{"formula": "Eu4Re6O19", "sg": "I23", "xc": "r2SCAN", "field gradient Vzz (Re) [×10²¹ V/m²]": -14.0, "field gradient's asymmetry (Re)": 0.89, "quadrupole coupling size (Re) [MHz]": 656, "highest NQR line (Re) [MHz]": 177}
{"formula": "Sc₂CoAs", "sg": "Amm2", "xc": "r2SCAN", "plasma frequency [eV]": 1.43, "rms Fermi velocity [×10⁵ m/s]": 2.35, "resistivity times mean free path [×10⁻¹⁶ Ω m²]": 62.4, "lowest plasma frequency [eV]": 0.85, "highest plasma frequency [eV]": 1.91, "resistivity times mean free path along best axis [×10⁻¹⁶ Ω m²]": 43.7}